First-principles data

| compound | space group | system | method | result |
|---|---|---|---|---|
| Al2PSb | P3m1 | -1% uniaxial strain along [11-20] | DFT-PBEsol | strain energy 0.761 meV/atom; uniaxial stress (tension positive) -0.971 GPa |
| InPtCe | P-62m | (0001)-plane biaxial strain: +1% | PET-OMat-S (machine-learned potential) | strain energy 1.294 meV/atom; average in-plane normal stress (+ tensile, − compressive) 0.918 GPa |